## bare monoclinic HfO2(-111), surface Hf atom (bonded to 6 O, and to Cl of the adsorbate; 1.3 Å below the adsorbate-free surface's top heavy atom; one of 2 alike) beside reacted SiH3Cl (split into SiH3 (on O) and Cl (on Hf)), coverage 0.76 per nm²
HSE06 ΔSCF on r²SCAN+rVV10 geometries results
remark: its lab check passed, but had no case like this; its calibration, in a metal, may not carry over; other products may be lower; less sure for a transition metal in a compound
Hf 4f7/2 binding energy (referenced to the vacuum level of the adsorbate-free surface, calibrated to one measured line): 21.69 eV